First-principles data

Task: estimate the rMS-RPBEl result for a (001) film of KNaZnSe2 (about 8 Å thick (on the ordered crystal's own axes), with Te for the outermost Se).
Answer: ionization potential 4.70 eV

Q: What does r2SCAN meta-GGA give for Ti3Co2IrRh3Al3 (#44)?
A: The transverse speed of sound in a polycrystal is 3.392 km/s and the elastic Debye temperature is 474.1 K.

Task: estimate the SOGGA result for the tetragonal CsTcO4 (001) surface (13.9 Å film).
Answer: ionization potential 7.25 eV

Q: What does r2SCAN meta-GGA give for the (101) surface of Rb2PdI6 (I4/m) (12.7 Å film)?
A: The theoretical smallest direct gap is 0.553 eV.

Task: estimate the r2SCAN+rVV10 result for substitutional scandium on the niobium site (ScNb) in Nb-Au compound NbAu2 (#191) (1 in 9).
Answer: density of states within about 0.4 eV of the Fermi level 0.314 states/eV per atom

Task: estimate the MS0 result for substitutional chlorine on the bromine site (ClBr) in francium scandium thallium bromide (Fr2ScTlBr6) (#225) (1 in 24) (remark: doubtful: it includes the strain energy of another functional's geometry).
Answer: substitution energy -0.39 eV

Q: What does HSE03 give for the (010) surface of LuWO4 (P2/c) (11.0 Å film)?
A: The ionization potential is 3.58 eV.

Task: estimate the r2SCAN meta-GGA result for a (001) surface slab of ruthenium nickel silicide (RuNiSi) (about 10 Å thick (on the ordered crystal's own axes), with Co for the outermost Ni).
Answer: density of states within about 0.2 eV of the Fermi level 0.640 states/eV per atom, spin polarisation near the Fermi level -12.44 % and largest spin moment on one atom 1.880 μB

Task: estimate the PET-MAD-S 1.6 (machine-learned potential) result for tin silicide (Sn3Si5) (#156).
Answer: elastic constant C44 23.72 GPa, Poisson's ratio (Hill average) 0.291 and Vickers hardness (empirical estimate) 4.604 GPa

Q: What does HSE06 hybrid DFT give for a neutral missing vanadium atom (Va_V) in V-Mn-In compound V6MnIn (#200) (32-atom cell, from the pure elements) (remark: doubtful: it includes the strain energy of another functional's geometry)?
A: The formation energy is 2.59 eV.

Q: What does GGA-PBEsol give for substitutional boron on the nitrogen site (B_N) (next to 3 Ti and 3 Zr) in zirconium titanium vanadium nitride (ZrTiV2N4) (#166) (4.17% B) (remark: doubtful: the cells may differ in a second way, such as a distortion that only some of them made, so their differences needn't come from the stated change)?
A: The density of states within about 0.4 eV of the Fermi level is 0.548 states/eV per atom.

Q: What does GGA-PBEsol give for strontium palladium selenide (SrPdSe2) (#63)?
A: The volume is 25.3 Å³/atom.

Q: What does GGA-PBEsol give for a neutral Si vacancy (site 3 of 9) in Sn2GeSi9 (P3m1) (48-atom cell)?
A: The density of states within about 0.4 eV of the Fermi level is 0.188 states/eV per atom.

Task: estimate the r2SCAN meta-GGA result for the Eu2PI (11-20) surface (#166) (6.4 Å film).
Answer: surface energy 0.79 J/m2

Q: What does r2SCAN meta-GGA give for a neutral missing strontium atom (VSr) in Sr-Mg-Ga compound SrMg4Ga2 (#65) (42-atom cell)?
A: The density of states within about 0.4 eV of the Fermi level is 0.426 states/eV per atom.

Q: What does mBEEF give for the Pb3Sn3SeTe5 (110) surface (#10) (11.6 Å film)?
A: The electron affinity is 4.24 eV.